Calculations on the (010) facet of SnSi2CGe2 in Cm, no. 8 (7.4 Å film) with LDA yield an E_vac − E_CBM of 4.45 eV.